Computed values

formula  symmetry  case  theory  remark  result
reaction tmm* → CH2C(CH)CH2* + H* on Ru(0001)  -  tmm: trimethylenemethane  r2SCAN+rVV10//rev-vdW-DF2  the same calculation in rev-vdW-DF2 missed its lab check  activation energy (Ea) relative to the adsorbed reactant state 0.75 eV
RbCu4S3  P4/mmm  r2SCAN structure  LAK + Boltzmann transport with a constant mean free path  the same calculation in r2SCAN missed its lab check; so anisotropic that a polycrystal's value can lie far from the mean  ordinary Hall coefficient for B ∥ a and ωcτ ≪ 1 at 295 K (RH < 0 for electrons) 10.8 ×10⁻¹⁰ m³/C; low-field ordinary Hall coefficient RH at 295 K for B ∥ c 7.33 ×10⁻¹⁰ m³/C; orientation-averaged normal Hall coefficient at 295 K (low field, negative for n-type conduction) 9.66 ×10⁻¹⁰ m³/C
gas-phase reaction HfCl(NH2)3 → Hf(NH2)3 + Cl  -  -  a collision-limit estimate on ωB97M-V//PBE0-D3(BJ)  not checked against measurements  upper limit of log10 k∞ (k∞ in s⁻¹) at 200 °C -42.2; upper limit of log10 k∞ (k∞ in s⁻¹) at 300 °C -31.9; upper limit of log10 k∞ (k∞ in s⁻¹) at 400 °C -24.7
pair of bare W(110) and, as its reference, amorphous SiO2 with 4.1 OH/nm²  -  initial uptake of (cyclopentadienyl)trimethoxohafnium after the inhibitor (dimethylamino)trimethylsilane (100 Pa; a layer with a one-molecule gap in each cell wherever it stays), precursor pressure of 10 Pa  transition-state theory on rev-vdW-DF2//r2SCAN+rVV10 (no better than guessing on published processes)  this method missed its lab check on sticking probabilities; first steps on ideal surfaces, not a film's selectivity; one patch of a glass that a learned potential made; the slab has a lower form; this approach missed its lab check on selectivity; uptake on SiO2 is rough; uptake on W(110) may be too high  orders of magnitude by which uptake on W(110) is faster than on SiO2 at 150 °C 4.4; orders of magnitude by which uptake on W(110) is faster than on SiO2 at 250 °C 5.3
adsorbed ClF3 on CH3-terminated amorphous SiO2, with 4.1 CH3 per nm² bonded to surface Si  -  molecular adsorption, coverage 0.69 nm⁻²  RPBE-D3//r2SCAN+rVV10  not checked against measurements; one small patch, and a learned potential made the glass; at best metastable, as a reacted form is lower in r2SCAN+rVV10  adsorption energy E_ads (negative = exothermic) -0.41 eV
aqueous-phase attack of the H2F3⁻ ion that cleaves the Si–N bond of Si(OH)3-NH2 (a cluster representing silicon nitride)  -  with 3 extra explicit water molecules and 1 M etchant, via an associative route  DLPNO-CCSD(T)/CBS//B3LYP-D4 plus ωB97M-V/SMD solvation  this method missed its lab check; ωB97M-V's Si-N barriers are far below those from measured etch rates  ΔG‡ at 25 °C (maximum rise in G from the reactants or any prior minimum) 24.5 kJ/mol; log10 of the reaction rate per bond in 1/s from the Eyring equation at 25 °C with 1 M etchant 8.5
free-standing (111) slab of polar orthorhombic (Pca21) Hf0.5Zr0.5O2 with 5 cation layers  -  polar axis: c, ordering: alternate Hf/Zr planes, positive face: F⁻ added, negative face: O → F, count on each face: 2 per 45 Å² cell  LDA on r2SCAN+rVV10 geometries  not checked against measurements; includes the effect of the field from its faces' net charge; it may have no barrier to the lower form; only metastable  area-normalized excess energy ΔE/2A (average of both faces, relative to the crystal and free HF and H2O at 0 K) 0.591 J m⁻²; ΔE vs. bulk m-phase (P21/c) and free HF and H2O at 0 K 210.7 meV per cation; energy of reaction of HF with the clean slab to give surface charges and H2O, per charge pair (negative if downhill) -2.831 eV
bare Ir(111)  -  O atom (in C4O4W; bonded to C; O-C 1.15 Å; one of 3 alike) of reacted W(CO)6 (split into C4O4W (on Ir) and 2 × CO (on Ir)), coverage 0.98 per nm²  r2SCAN ΔSCF on r2SCAN+rVV10 geometries  its lab check passed, but had no case like this; other products may be lower  O 1s BE (vs. EF, one-point calibration to experiment) 531.71 eV
amorphous gallium-zinc oxide (1:5 Ga:Zn)  -  O atom (bonded to 1 Ga and 2 Zn; 3.98 Å from the defect) at interstitial H (charge +1; as a hydroxyl; nearest metals Zn at 2.6 Å, Zn at 2.7 Å, Zn at 2.8 Å, Zn at 3.0 Å and Zn at 3.0 Å)  DFT (r2SCAN)  such values missed their lab check; a learned potential made the glass; includes a lasting rearrangement of the glass  C_Q(¹⁷O) 4.66 MHz; quadrupolar asymmetry 0.83
one V atom on free-standing graphene with a single C vacancy whose 3 rim atoms are replaced by N  -  -  r2SCAN+rVV10  not checked against measurements; leaving the opening costs more  through-sheet diffusion barrier from where the atom lands 2.70 eV
aqueous cleavage of the Si-Si bond of SiH(OH)-SiH2 in the ring SiH(OH)(SiH2)4 (a cluster model of amorphous silicon) by OH⁻  -  1 M etchant, +3 explicit H2O, direct reaction, no adduct formed  PBE0-D3(BJ)/SMD//B3LYP-D4  this method missed its lab check; a lower path may exist  ΔG‡ at 25 °C (maximum rise in G from the reactants or any prior minimum) 78.0 kJ/mol; log10 of the reaction rate per bond in 1/s from the Eyring equation at 25 °C with 1 M etchant -0.9
gas-phase reaction [AlH3]2 → 2 AlH3  -  -  a collision-limit estimate on ωB97M(2)//PBE0-D3(BJ)  not checked against measurements  upper limit of log10 k∞ (k∞ in s⁻¹) at 200 °C 1.3; upper limit of log10 k∞ (k∞ in s⁻¹) at 300 °C 3.9; upper limit of log10 k∞ (k∞ in s⁻¹) at 400 °C 5.8
shorted FeCAP made of (001)-oriented Pca21 Hf0.5Zr0.5O2 and (111)-oriented, titanium-terminated TiN electrodes  -  8 cation planes thick, ordered alloy, at +2% biaxial strain, rock-salt TiN strained to fit the film, abrupt single-domain model, polarization counted from cubic fluorite  r2SCAN+rVV10  not checked against measurements; a band edge is near the Fermi level in r2SCAN+rVV10, so carriers may spill into the film  mid-film out-of-plane polarization as a fraction of the bulk value 88 %
hfac ligand transfer from SiH3OC(CF3)(CHC(CF3)(O))* to the Cu(111) surface to give SiH3*  -  hfac: hexafluoroacetylacetonate  harmonic transition-state theory on rev-vdW-DF2  this method missed its lab check on barriers; it probably has a faster way to split  200 °C forward rate constant, log10(k/s⁻¹) 7.7; 300 °C forward rate constant, log10(k/s⁻¹) 8.6; 400 °C forward rate constant, log10(k/s⁻¹) 9.2; log10 of the reverse rate coefficient in s⁻¹ per surface site at 300 °C, for unit coverages of the reacting species 8.0; log10 of the fraction of gas-phase collisions with the surface that lead to reaction at 300 °C -3.3
2H-WSe2  P63/mmc  substitutional Cr on the W site  r2SCAN+rVV10  -  shortest Cr–Se bond length, q = -1 2.45 angstrom; displacement of Cr from the lattice site in charge state -1 0.10 angstrom
InGaZnO4  P2/m  Li on Zn's site next to a vacancy of In, with its cations ordered, on the In site with 6 O neighbours at a mean 2.19 Å, net spin 2 μB at charge 0 and 1 μB at charge -1  DFT (r2SCAN)  the same atoms are lower as another defect; from an extrapolated curve; such barriers missed their lab check, and real ones can be far lower  Marcus barrier for electron capture in charge state 0 0.55 eV; hole capture barrier Eb (classical, CCD, initial charge state q = -1) 0.02 eV; Marcus hole-capture barrier, q = -1 0.03 eV
β-Si3N4  -  substitutional P on the Si site, total magnetic moment 0 μB for q = +1 and 1 μB for q = 0  hybrid DFT (HSE06)  one charge is never the lowest (negative U); from an extrapolated curve; such barriers missed their lab check, and real ones can be far lower  classical electron capture barrier at charge +1 from the configuration coordinate diagram 0.01 eV; Marcus barrier for electron capture in charge state +1 0.05 eV; Marcus hole-capture barrier, q = 0 1.59 eV
H diffusion in tetragonal WSi2 from the subsurface toward the Si-terminated (112) facet  -  H coverage 9.7 nm⁻² (8 per cell), least strongly bound atom, lowest-energy site at depth 2.15–4.3 Å → lowest-energy subsurface site at depth ≤ 2.15 Å, others stay on the surface  BEEF-vdW on rescaled rev-vdW-DF2 geometries  not checked against measurements  ZPE-uncorrected overall barrier 0.02 eV
CuAl2  I4/mcm  Br bound to the Cu vacancy, Br adjacent to 6 Al and 2 Cu, one Al_Cu antisite formed by Al vacating its own site  DFT (r2SCAN)  -  shortest Br-Al interatomic distance 2.53 angstrom; shortest Br-Cu interatomic distance 2.76 angstrom; Br offset from the closest perfect-lattice Al position (a vacancy) 1.13 angstrom
3-atom rhodium nucleus on the clean GaN(10-10) surface  -  lowest-energy structure found, unreacted with the surface  DFT-PBEsol  the same calculation in r2SCAN+rVV10 missed its lab check  per-atom dissociation energy of the supported cluster into isolated adatoms 0.91 eV; E_(N−1) + E1 − EN (adsorbed clusters and isolated adatom) 1.21 eV; formation energy per atom relative to the bulk metal 2.01 eV; binding energy per atom relative to free atoms (positive = bound) 4.67 eV
polar orthorhombic (Pca21) HfO2  -  (101) film at +2% biaxial strain, uniform polarization reversal through the tetragonal structure  HSE06 on r2SCAN+rVV10 geometries  -  calculated E_gap (at the transition state) 6.27 eV
electron-impact cracking of MoOBr2 gas to MoBr2⁺ + O + 2e⁻  -  -  CCSD(T)//ωB97X-D3(BJ)  not checked against measurements; some of this molecule's thresholds have a large triples correction  minimum energy thermochemically required for the reaction at 0 K 15.20 eV
free pair of neutral cadmium and tantalum atoms  -  lowest-energy state found, with respect to the isolated atoms  scalar-relativistic PBE0  not checked against measurements  interaction energy at a separation of 0.4 Å 7835.9 eV; interaction energy at a separation of 0.45 Å 5404.2 eV; interaction energy at a separation of 0.5 Å 3819.3 eV; interaction energy at a separation of 0.6 Å 2061.4 eV; interaction energy at a separation of 0.7 Å 1179.2 eV; interaction energy at a separation of 0.8 Å 689.8 eV
the Σ25 (430)[001] symmetric tilt grain boundary in fcc Al  -  -  DFT-PBEsol  the same calculation in r2SCAN missed its lab check  GB energy 0.447 J m⁻²